DFT results

Bi4O5I2 (space group P21/c)
functional: r2SCAN+rVV10
net spin moment: 0.00 μB/atom

orthorhombic AlYO3
functional: HSE06
net spin moment: 0.00 μB/atom

Fe2Co2Ge (space group R-3m)
functional: r2SCAN
net spin moment: 1.72 μB/atom

DySnO3Cl (space group C2/m)
functional: r2SCAN+rVV10
remark: 4f moments left out
net spin moment: 0.00 μB/atom

CuMg2GaS4 (space group Pmn21)
functional: r2SCAN
net spin moment: 0.00 μB/atom

Sr2CaRh (space group Pnma)
functional: r2SCAN+rVV10
net spin moment: 0.00 μB/atom

Ni3ZrGe2 (space group Pnma)
functional: r2SCAN
net spin moment: 0.00 μB/atom

HgCu2Nd2 (space group P4/mbm)
functional: r2SCAN
remark: 4f moments left out
net spin moment: 0.00 μB/atom

TiMnCuS4 (space group Imma)
functional: r2SCAN
net spin moment: 0.57 μB/atom

Ca3Cu4Zn4 (space group Immm)
functional: r2SCAN
net spin moment: 0.00 μB/atom

half-Heusler IrZrSb
functional: r2SCAN
net spin moment: 0.00 μB/atom

β-MoZnO4
functional: r2SCAN+rVV10
net spin moment: 0.00 μB/atom

AlHf2 (space group I4/mcm)
functional: r2SCAN
net spin moment: 0.00 μB/atom

YSbTe (space group Pnma)
functional: r2SCANh
net spin moment: 0.00 μB/atom

CaPr2Sn2 (space group P4/mbm)
functional: r2SCAN
remark: 4f moments left out
net spin moment: 0.00 μB/atom

Zr5Ge3 (space group P63/mcm)
functional: r2SCAN
net spin moment: 0.00 μB/atom

Ti2NCl2 (space group P-3m1)
functional: rev-vdW-DF2
net spin moment: 0.00 μB/atom

W3B2 (space group P4/mbm)
functional: r2SCAN
net spin moment: 0.00 μB/atom

ordered Ba0.75Ca0.25O (space group R-3c)
functional: r2SCAN
net spin moment: 0.00 μB/atom

Ag3GeTe4 (space group I-42m)
functional: r2SCAN+rVV10
net spin moment: 0.00 μB/atom

Al6S7 (space group P21/m)
functional: r2SCAN
net spin moment: 0.00 μB/atom

ilmenite-type ZnSnO3 (space group R-3)
functional: r2SCANh
net spin moment: 0.00 μB/atom

Co2(CO3)(OH)2 (space group P21/c)
functional: r2SCAN+U
net spin moment: 0.00 μB/atom

InNb4Ti (space group Cmmm)
functional: r2SCAN
remark: the magnetic order is undecided
net spin moment: 0.00 μB/atom